Calculated properties

DFT (r2SCAN) predicts that ZnS in P3m1 (+2% biaxial strain in the (11-20) plane, other dimensions held) has a mean NN distance of 2.360 Å, a shortest S nearest-neighbour distance of 2.359 Å and a largest S–ligand distance in the first coordination shell of 2.375 Å.

optB88-vdW predicts that Ba2SrSeO6 in Fm-3m has a heat of formation of -2.34 eV/atom.

HSE03 predicts that CaCuC<sub>2</sub> in Amm2 has an average DOS within approximately ±0.2 eV of the Fermi level of 0.245 states/eV per atom and an average v<sub>F</sub> of 5.418 10⁵ m/s.

hybrid DFT (HSE06) predicts that RaAuSeF in P4/nmm (-1% biaxial strain in the (110) plane) has an average volume per atom of 23.4 Å3/atom.

HSE12s gives ZnY3N in Pmmm (on the lattice of MgY3N) an average DOS within approximately ±0.2 eV of the Fermi level of 0.547 states/eV per atom.

DFT (r2SCAN) gives MnFeNiGa in F-43m (at 5 GPa) a computed electronic band gap of 0.00 eV.

r2SCAN+SOC predicts that AgCuIn<sub>2</sub>Bi<sub>2</sub> in F222 has an average DOS within approximately ±0.2 eV of the Fermi level of 0.407 states/eV per atom.

PET-MAD-S 1.6 (machine-learned potential) gives CsSrInBr<sub>6</sub> in P312 a heat of formation of -1.85 eV/atom.

r2SCAN+D3(BJ) gives SbO<sub>2</sub>F in Cc an average volume per atom of 12.3 Å3/atom.

MS-PBEl gives BaCuSn in P6<sub>3</sub>/mmc a computed electronic band gap of 0.00 eV.

hybrid DFT (HSE06) gives YCuMnGe2 in I-4m2 a magnetic moment per atom of 0.80 μ_B/atom.

HSE12s gives ZrPtNi<sub>4</sub> in F-43m (at 2.5 GPa) (remark: without LO-TO splitting) a highest phonon wavenumber at q = 0 (without LO–TO splitting) of 378 cm^-1.

HSEsol predicts that NbTaAl in Imma (at the lattice parameters of NbWAl) has a computed electronic band gap of 0.00 eV.

PET-OMat-S (machine-learned potential) predicts that AlNiCu<sub>2</sub> in Pmm2 has an average volume per atom of 12.0 Å3/atom.

vdW-DF2 gives Mg<sub>2</sub>La<sub>3</sub>Ag in P4/mmm (remark: doubtful: it includes the strain energy of another functional's geometry) a heat of formation of -0.17 eV/atom.

DFT (r2SCAN) gives B19 MoIr in Pmma (-2% biaxial strain in the (001) plane) a computed electronic band gap of 0.00 eV. Experimentally, unstrained MoIr (Pmma) has a band gap of 0 eV (a metal, no gap).